Computed values

formula; symmetry; system; theory; remark; result
rhombohedral lithium niobate; R3c; Ir replacing Nb; r2SCAN; -; "iridium Bader net charge at a total defect charge of +4 2.69 e; iridium Bader net charge at a total defect charge of +3 2.58 e; iridium Bader net charge at a total defect charge of +2 2.46 e; iridium Bader net charge at a total defect charge of +1 2.33 e; iridium Bader net charge at a total defect charge of 0 2.13 e; iridium Bader net charge at a total defect charge of -1 1.90 e"
V_O–N complex near the a-SiO2/a-InGaZnO4 interface; -; 0.3 Å into the amorphous SiO2 from interface 1; HSE06; "one site in one model; a metastable level; the passivant doesn't stay bonded at the defect; the defect moves or rebonds away from this site; a nearby site is lower; a lower state of another sort isn't counted; includes a wider rearrangement of the stack; an unsure charge correction; its depth differs with its charge; this method missed its lab check"; E(+5/+4) − EV, with EV of amorphous InGaZnO4 2.29 eV
4H-silicon carbide; -; S–vacancy complex (S_C–V_Si), on the hexagonal site of C and the quasi-cubic site of Si, net spin 1 μB at charge -1 and 0 μB at charge -2; r2SCAN; such energies were too low in their lab check; "vertical emission energy for radiative electron capture at charge state -1 0.37 eV; optical ionization energy (vertical) for electron detrapping from charge -2 1.03 eV; vertical luminescence energy for valence-band hole capture, initial defect charge -2 1.58 eV; Franck-Condon photoionization energy for hole release from charge -1 2.24 eV"
clean 2×1-reconstructed Si0.75Ge0.25(001) surface; -; band of the bend of SiH bonded to three Si (2 modes per cell) at the reacting site after the step AsH3(g) → AsH2* + H* (at the two atoms of one dimer (bare Si and bare Si)), 2.4 nm² cell; PBEsol; "not checked against measurements; the product may have lower forms"; absolute IR intensity A per cell (E-field perpendicular to the surface) 0.1 km/mol
the aqueous conversion of [Ba(C2O4)(H2O)8] (tricapped trigonal prismatic, singlet, ligand bound by 1 carboxyl O) to [Ba(C2O4)(H2O)7] (dodecahedral, singlet, ligand bound by 1 carboxyl O); -; "balanced by liquid water; ligand, in any protonation state: oxalate"; ωB97M-V/SMD//B3LYP-D4 with no outer waters; not checked against measurements; standard ΔG at 25 °C -10.0 kJ mol⁻¹
2H-WSe2 (P63/mmc) with a substitutional Sn_W density of 6.7×10²⁰ cm⁻³ (4.17% of the W sublattice); -; bulk layered crystal, periodic array of neutral dopants, at the undoped r2SCAN+rVV10 lattice, site symmetry -6m2; r2SCAN+rVV10; "not checked against measurements; another form is close in energy, and other methods may prefer it"; "average bond length around Sn 2.660 Å; Sn offset from the regular lattice position 0.00 Å; total moment μ_tot per dopant 2 μ_B; mean nearest-neighbour distance at the substitution site in the pristine host 2.533 Å; average relative change in lattice parameter for an unconstrained cell 0.404 %; c-axis strain εc for an unconstrained cell -0.280 %"
the gas-phase protolysis WBr5 + HCOOH → W(HCOO)Br4 + HBr; -; -; r2SCAN-D4//ωB97X-D3(BJ); "the same calculation in ωB97M-V missed its lab check on activation energies; strong spin-orbit coupling is left out"; enthalpy of activation at 298 K (doublet pathway, from separated reactants) 6.7 kJ mol⁻¹
amorphous In-Ga-Zn oxide (In:Ga:Zn = 3:1:1); -; "Zn atom (bonded to 4 O; 3.98 Å from the defect) at an O vacancy (charge +2; the missing O was bonded to 3 In and 1 Zn; nearest metals In at 2.5 Å, In at 2.6 Å, Zn at 2.7 Å, In at 2.9 Å and In at 3.4 Å)"; r2SCAN; "such values missed their lab check; a learned potential made the glass"; "⁶⁷Zn quadrupolar coupling constant C_Q 18.9 MHz; EFG asymmetry parameter η 0.36"
adsorbate-free Cu(111); -; O atom (bonded to 3 Cu of the surface) of the adsorbed product of the step OH* → O* + H* (earlier: OH is adsorbed alone), coverage 1.14 per nm²; PBEsol ΔSCF on r2SCAN+rVV10 geometries; "not checked against measurements; the product may have lower forms"; XPS chemical shift of O 1s vs. O bonded to 2 H in H2O(g) (adsorbate-free surface work function added) -5.97 eV
adsorbate-free Ru(0001); -; band of the rock of CH3 bonded to three Ru (2 modes per cell) at the reacting site after the step NMe2* → NMe* + CH3* (earlier: NMe2 is adsorbed alone), 1.0 nm² cell; PBEsol; "such values missed their lab check in r2SCAN+rVV10; the product may have lower forms"; harmonic vibrational frequency (intensity-weighted average) 437 cm⁻¹
a shorted capacitor of tetragonal (P4mm) BaTiO3 (001) between VN(001) electrodes; -; 16 cation planes thick, ending in TiO2 below and BaO above, rock-salt VN strained to fit the film, abrupt single-domain model; r2SCAN+rVV10; not checked against measurements; energy difference between polarization states (up minus down) -0.02 J/m2
ZnF2(110); -; reaction Zn(tfac)* + F* → Zn vacancy + ZnF(tfac)(g) (tfac = trifluoroacetylacetonate) at a top Zn atom (originally bonded to 5 F), 1.65 nm² cell; HSE06-D3(BJ)//r2SCAN+rVV10; not checked against measurements; desorption energy of the etching product 3.46 eV
Mg/H/Ge(100)-(2×1) (single Mg adatom, one H per dimer atom); -; -; r2SCAN+rVV10; -; "shortest interatomic distance to H at the top of the lowest hopping barrier 2.56 Å; height h at the TS of the most favorable hop, above the top atom of the clean surface 1.33 Å; atoms-in-molecules (AIM) charge at the saddle point of the minimum-barrier hop 0.24 e; abs(ms) of the adatom from Hirshfeld partitioning, saddle point of the lowest-barrier hop 0.00 μ_B"
α-Al2O3; R-3c; Hf on Al's site next to interstitial H, net spin 1 μB at charge -1 and 0 μB at charge -2, in a metastable form at charge -1; HSE06; such values missed their lab check; "structural relaxation energy of the q = -1 state from the atomic positions of the q = -2 state 1.71 eV; Huang–Rhys factor in charge state -1, starting from the geometry of charge state -2 48; effective vibrational energy ħΩ of the charge -1 state along the -1/-2 configuration coordinate 30 meV; structural relaxation energy of the q = -2 state from the atomic positions of the q = -1 state 1.86 eV; Huang–Rhys factor in charge state -2, starting from the geometry of charge state -1 37; effective vibrational energy ħΩ of the charge -2 state along the -1/-2 configuration coordinate 44 meV"
gallium nitride; -; S–Sc complex (S_N–Sc_Ga), charge +1, atom: Ga with 3 N at 1.91 to 1.92 Å and 1 S at 2.25 Å, 2.3 Å from the defect; PBEsol ΔSCF on r2SCAN geometries; such values missed their lab check, which had only other elements; Ga 2p core-level shift relative to the perfect crystal 0.65 eV
Si_2O≡Si• dangling bond with added OH, near the Al2O3/Si(001) interface; -; 0.6 Å into the Si from interface 1, the upper (001) face of Si against Al2O3; r2SCAN; "one site in one model; this method missed its lab check"; "bond length O-H (q = 0) 0.996 Å; harmonic O-H bond-stretching frequency, q = 0 3049 cm⁻¹; anharmonic O–H stretching frequency, charge state 0 2655 cm⁻¹; harmonic ν(O-D) at q = 0 2220 cm⁻¹; O-D stretch frequency including anharmonicity, defect charge 0 2014 cm⁻¹"
Si0.5Ge0.5(100)-(2×1), with one H on each dimer atom; -; band of the bend of SiH bonded to two Ge and Si (2 modes per cell) at the reacting site after the step Si-H* + Hf(NMe2)4 → Si-Hf(NMe2)3* + HNMe2, 1.2 nm² cell; r2SCAN+rVV10; "not checked against measurements; one random arrangement of the alloy; the product may have lower forms"; absolute IR intensity A per cell (E-field perpendicular to the surface) 0.0 km/mol
aluminum nitride; -; S–S complex (S_N–S_N), charge -1, spin 1/2, about Cs symmetry, nucleus: Al with 4 N at 1.88 to 1.91 Å, 3.27 Å from the atom with the most spin; PBEsol on HSE06 geometries; -; "²⁷Al quadrupolar coupling constant -2.40 MHz; Voronoi atomic spin population ρ 0.011 electrons"
amorphous Al2O3 on an amorphous In3GaZn2O8 substrate; -; "O atom (bonded to 1 H at 0.97 Å and 2 Al at 1.79 to 1.85 Å; bonded to the added H; 3.8 Å into the amorphous Al2O3 from the interface) at an O vacancy with added H (charge +3; 4.7 Å into the amorphous Al2O3 from the interface) in a stack"; r2SCAN ΔSCF on HSE06 geometries; "atoms' shifts narrowly missed their lab check; one small model of the interface; includes a wider rearrangement of the stack; atoms move off their sites; the passivant doesn't stay bonded at the defect"; O 1s core-level shift relative to the same atom in the defect-free structure 2.75 eV
reaction Al(CH3CH(CH2)CH3)(Me-amd)* → Al(CH3CH(CH2)CH3)* + Me-amd* on Al/Cu-terminated η2-CuAl(001) (axes b < c < a); -; Me-amd: N,N'-dimethylacetamidinate; harmonic transition-state theory on RPBE//rev-vdW-DF2; a much lower path may exist; "log10 of the forward rate constant in s⁻¹ at 200 °C 5.1; log10 of the forward rate constant in s⁻¹ at 300 °C 6.7; log10 of the forward rate constant in s⁻¹ at 400 °C 7.8; log10 kb (s⁻¹ per site, unit coverages) at 300 °C 3.9"
hexagonal boron nitride; P6_3/mmc; layered hexagonal structure, in tension along [10-10], other stresses relaxed; r2SCAN+rVV10; -; "energy relative to the unstrained structure at 1% tensile strain 2.4 meV/atom; energy relative to the unstrained structure at 2.5% tensile strain 14.7 meV/atom; energy relative to the unstrained structure at 5% tensile strain 56.7 meV/atom; energy relative to the unstrained structure at 7.5% tensile strain 122.8 meV/atom; energy relative to the unstrained structure at 10% tensile strain 209.2 meV/atom; energy relative to the unstrained structure at 12.5% tensile strain 311.7 meV/atom"
amorphous In-Ga-Zn oxide (In:Ga:Zn = 2:3:1); -; O atom (bonded to 1 In, 1 Ga and 1 Zn at 1.84 to 2.08 Å), defect-free, quenched sample 4; r2SCAN; "such values missed their lab check; a learned potential made the glass"; "¹⁷O quadrupole coupling constant (C_Q) 3.77 MHz; EFG asymmetry parameter η 0.42"
product complex (PC) for the ligand exchange MoO2F2(g) + BCl3(g) → MoO2ClF(g) + BCl2F(g); -; singlet; ωB97X-D3(BJ); -; "boron–fluorine distance for the bond that the reaction forms 1.32 Å; Mayer bond index of the B-F bond that the reaction creates 1.24"
amorphous mixed oxide of indium, gallium and zinc in the atomic proportions 1:1:4; -; "Zn atom (bonded to 4 O; to 5 O without the defect; 3.87 Å from the defect) at interstitial H (charge -1; as a hydroxyl; nearest metals Ga at 2.4 Å, Ga at 2.6 Å, Ga at 2.6 Å, Zn at 2.7 Å and Zn at 2.8 Å)"; LAK on r2SCAN geometries; "such values missed their lab check; a learned potential made the glass; it may ionize in a larger cell; metals trap two of the electrons, and in HSE06 such forms are almost never as stable as charge +1; includes a lasting rearrangement of the glass"; ⁶⁷Zn quadrupolar coupling constant C_Q -14.6 MHz
the reaction SiH3CH3* → CH3* + SiH3* on Si-terminated PtSi(011) (axes b < a < c) precovered with 3.8 CH2CHCH2 per nm²; -; 1.58 nm² cell; r2SCAN+rVV10//rev-vdW-DF2; "the same calculation in rev-vdW-DF2 missed its lab check on clean surfaces' barriers; the barrier may be too high, as the path starts above the reactants' lowest state"; "reaction barrier measured from the adsorbed reactant 2.35 eV; reverse activation energy relative to the separately adsorbed products 2.86 eV; transition-state energy relative to the gas-phase reactant 1.96 eV; transition-state energy relative to that on the clean surface, both referenced to the gas phase 1.13 eV"
Mo(110)-(2×1) with 0.5 ML of O in threefold hollow sites; -; "Zr atom (in C9H24N3Zr; bonded to 3 N, H and C, and to 2 O of the surface) of reacted Zr(NEtMe)4 (split into C9H24N3Zr (on Mo and O) and C3H8N (on Mo)), coverage 0.55 per nm²"; r2SCAN+rVV10; other products may be lower; "shortest Zr–N bond length 2.07 Å; maximum bond distance r_max(Zr–N) 2.38 Å; Zr–H bond length 2.19 Å; Zr–C bond length 2.55 Å; shortest Zr(adsorbate)–O(surface) bond length 2.20 Å; d_max(Zr–O) to the surface 2.33 Å"
gas-phase abstraction Co(Me-amd)2 + H → Co(CH3NC(CH2)NCH3)(Me-amd) + H2; -; Me-amd: N,N'-dimethylacetamidinate; ωB97X-D3(BJ); -; "internuclear distance R(H–H) of the bond created in the second product 0.76 Å; Mayer bond order (MBO) of the H–H bond formed in the second product 1.00"
tetragonal tantalum arsenide; I4_1md; substrate-free layer, 1.17 nm thick, parallel to the (001) plane, 8 atomic layers, unlike faces with the top one Ta-terminated, with 8.4 F atoms/nm² adsorbed in an ordered layer on the top face, 300 K, current along the more conductive in-plane <100> axis; PBEsol + non-self-consistent spin-orbit coupling on rescaled r2SCAN geometries; not checked against measurements; "ballistic conductance divided by width (Gb/W) 6.02 G₀/nm; ballistic conductance normalised to cross-sectional area 0.401 ×10¹⁵ S/m²; area-normalized ballistic conductance relative to bulk 12.1; ratio of electrical conductivity to that of the bulk for a common constant relaxation time 11.0"
O3 on clean InAs(110); -; coverage 0.64 per nm², intact; r2SCAN+rVV10; "at best metastable, as a reacted form is lower in r2SCAN+rVV10; a bond of the surface opens"; "shortest adsorbate–surface O–In distance 2.17 Å; shortest adsorbate–surface O–As distance 1.88 Å; largest adsorption-induced change in O-O bond length 0.210 Å"
gas-phase dissociation TaEtCl3 → TaCl3 + C2H5; -; -; CCSD(T)//ωB97X-D3(BJ); "not checked against measurements; a ground state's spin is unsure"; bond dissociation energy at 0 K 2.65 eV
antipolar orthorhombic (Pbca) ZrO2 with Ca on 6.25% of the cation sites and Ta on 12.5% of the cation sites; -; stress-free, one quasi-random Zr26Ta4Ca2O64 cell; PBEsol; not checked against measurements; "shortest cell edge in the pseudocubic setting 5.018 Å; intermediate pseudo-cubic cell parameter 5.073 Å; longest cell edge in the pseudocubic setting 5.244 Å"
clean Cu2O(111) surface; -; "etch step *Cu + *OH + HCl(g) → *Cu-Cl + H2O(g) (HCl turning OH into H2O; once the site has reacted with 1 HCl), 1.24 nm² cell"; r2SCAN+rVV10; "other bonds change too; the surface is metastable, as it has a lower form"; "highest occupied orbital energy ε_HOMO of the slab relative to E_vac (post-step, any volatile product removed) -5.40 eV; E_LUMO − E_vac of the slab (after the step, any gaseous product desorbed) -5.09 eV; Δμ⊥ per cell (outward positive, post-step minus pre-step surface, any gas product gone) -0.14 e Å"